| crystal | symmetry | case | theory | doped-site bond distance d_avg, averaged over the 11 nearest neighbours [Å] | relative variation of the volume per atom [%] |
|---|---|---|---|---|---|
| monoclinic sodium hydroxide | P21/m, no. 11 | barium incorporated on the sodium sublattice, Ba doping level: 12.5% | r2SCAN meta-GGA | 2.896 | 42.68 |